Calculations on a (112̄0)-oriented sodium azide surface (space group R3̄m) (10.9 Å film) with HSE06 yield a surface formation energy of 0.20 J m-2.

With PET-MAD-S 1.6 (machine-learned potential), we obtain for a (101̄0)-oriented Pb₃SnS₄ surface (space group R3̄m) (6.0 Å film) a surface formation energy of 0.36 J m-2.

With PET-MAD-S 1.6 (machine-learned potential), we obtain for the (001) surface of CdSe (space group P42/mnm) (6.5 Å film) a surface formation energy of 0.41 J m-2.

Calculations on the (001) surface of RbCuTe3 (space group C2/c) (11.5 Å film) with PBEsol yield a surface formation energy of 0.28 J m-2.